Computed values

first intermediate in the aqueous cleavage of the Si-P bond of SiH2(OH)-PH2 (a cluster model of phosphorus-doped silicon) by HF with H3O⁺, 3 further explicit waters, etchant at 1 mol/L, its parts already together, associative path; at this point: adduct
functional: B3LYP-D4/C-PCM
length of the Si–P bond to the leaving group: 2.274 angstrom
d(Si–F) of the new bond: 1.684 angstrom
new bond–leaving group bond angle: 99 deg